First-principles data

DFT-r2SCAN run on orthorhombic Y2AuGa3 intermetallic in Fmmm, No. 69 finished: density of states at the Fermi level = 0.44 per eV per atom
DFT-r2SCAN run on orthorhombic Sm2Ni2In intermetallic in Cmmm, No. 65 finished: unscreened Drude plasma energy = 4.13 eV, smallest principal Drude plasma energy ħω_p = 2.67 eV, lowest plasmon energy ħω_pl = 12.31 eV, Q_LSP (−ε′/ε″) at 633 nm = 0.24, absorptance averaged over the solar spectrum in the opaque limit = 40 %, VLT (10 nm film) = 27 %
r2SCAN shifted to the HSE06 gap run on β-Cd2(OH)3Cl finished: n∞ = 1.68, electronic contribution to the dielectric constant = 2.84, n at 589 nm = 1.71, long-wavelength Δn = 0.012, optical birefringence at 589 nm = 0.014, Vd = 41
r2SCAN+U+rVV10 run on monoclinic potassium copper manganese chloride (K2Cu2MnCl6) in C2/m, No. 12 finished: avg. Bader charge (K) = 0.88 e, avg. Bader charge (Cu) = 0.59 e, avg. Bader charge (Mn) = 1.45 e, avg. Bader charge (Cl) = -0.73 e
DFT-r2SCAN run on cubic CoGaSn intermetallic in F-43m, No. 216 finished: stiffness coefficient c11 = 182 GPa, stiffness coefficient c12 = 90.2 GPa, stiffness coefficient c44 = 47.2 GPa
DFT-r2SCAN run on Hf3ZnAl3 in C2/m finished: plasma energy ħω_p = 4.48 eV, Fermi velocity vF (rms) = 5.54 ×10⁵ m/s, ρλ = 14.1 ×10⁻¹⁶ Ω m², plasma frequency along the direction where it is lowest = 2.77 eV, maximum Drude plasma frequency = 6.36 eV, ρλ along the most favorable axis = 7.43 ×10⁻¹⁶ Ω m²
r2SCAN+U run on orthorhombic lithium iron molybdenum oxide (Li2Fe2Mo3O12) in Pbcn, No. 60 finished: magnetic moment = 0.00 μ_B/atom
DFT-HSE06 run on triclinic C5H16N2O11S2U in P-1, No. 2 finished: theoretical lowest direct bandgap = 4.14 eV, theoretical band-gap energy (incl. SOC) = 3.92 eV, theoretical lowest direct energy gap with spin–orbit effects = 3.95 eV